Calculated properties

freestanding (001)-oriented monoclinic HfO2 (P21/c) thin film with a thickness of 6 cation layers, 2×1 cell, bare, doped with 1 Y for Hf and 1 interstitial H per 53 Å² cell, dopants in the outermost cation layer by LDA on r2SCAN+rVV10 geometries (remark: the same calculation in r2SCAN+rVV10 missed its lab check) => segregation energy from the film's middle (negative if favorable) -1.876 eV per Y
Pca2_1 ZrO2 (111) slab in vacuum (6 cation layers), polar axis c, 1×2 cell, with 2 × (OH⁻ added on the positive face and H⁺ added on the negative face), doped with 2 Y for Zr and 1 O vacancy per 92 Å² cell, dopants in the outermost cation layer at the polarization's positive face by PBEsol on r2SCAN+rVV10 geometries (remark: the same calculation in r2SCAN+rVV10 missed its lab check) => segregation energy from the film's middle (negative if favorable) -1.389 eV per Y